{"formula": "reaction MoCl4(g) + 2 H2O(g) → Mo(s) + O2(g) + 4 HCl(g)", "xc": "rev-vdW-DF2", "remark": "this method missed its lab check, putting depositions too far uphill", "ΔE_rxn (electronic) [eV]": 5.32, "reaction free energy at 200 °C with each gas at 1 bar [eV]": 3.87, "reaction free energy at 300 °C with each gas at 1 bar [eV]": 3.65, "reaction free energy at 400 °C with each gas at 1 bar [eV]": 3.42}
{"formula": "reaction 4/3 AlH3(N(CH3)3)(g) + 1/2 [RuCl4]2(g) → Ru(s) + 4/3 AlCl3(g) + 4/3 N(CH3)3(g) + 2 H2(g)", "xc": "r²SCAN+rVV10//rev-vdW-DF2", "remark": "this method missed its lab check, putting depositions too far uphill", "ΔE_rxn (electronic) [eV]": -5.35, "reaction free energy at 200 °C with each gas at 1 bar [eV]": -7.16, "reaction free energy at 300 °C with each gas at 1 bar [eV]": -7.51, "reaction free energy at 400 °C with each gas at 1 bar [eV]": -7.86}